PBEsol on rescaled r²SCAN geometries predicts that one boron atom introduced into the amorphous Ti60Ni40 structure (in one cell, at the highest saddle of the easiest endless path, with nearby atoms Ni 1.88, Ni 1.93, Ti 2.17, Ti 2.23, Ti 2.25, Ti 2.41 Å away, without zero-point energy) (remark: not checked against measurements; a most stable site has a host atom moved to another place, and a lower one may have been missed; the chain of hops may not join up in DFT; a learned potential made the glass) has a diffusivity activation energy (Ea) of 2.17 eV.
RPBE on rescaled r²SCAN geometries predicts that an extra Cl atom in amorphous Ta50C25N25 (in one cell, at the highest saddle of the easiest endless path, with nearby atoms Ta 2.44, Ta 2.48, C 2.49, Ta 2.51, Ta 2.62, N 2.70, C 2.76, N 2.77, C 2.79, Ta 2.83, Ta 3.00 Å away, without zero-point energy) (remark: not checked against measurements; a site's energy may be too low, if the glass itself settled; a most stable site has a host atom moved to another place, and a lower one may have been missed; for H in metallic glasses such barriers are mostly above the measured ones; a learned potential made the glass) has a diffusivity activation energy (Ea) of 5.06 eV.
PBEsol on rescaled r²SCAN geometries gives one sulfur atom introduced into the amorphous MoN structure (single cell, transition state limiting the easiest percolating path, nearest neighbors N 1.64 Å and Mo 2.30, 2.42, 2.44, 2.71, 2.72 Å, ZPE not included) (remark: not checked against measurements; a most stable site has a host atom moved to another place, and a lower one may have been missed; an unconverged hop may be higher; for H in metallic glasses such barriers are mostly above the measured ones; a learned potential made the glass) a diffusivity activation energy (Ea) of 3.51 eV.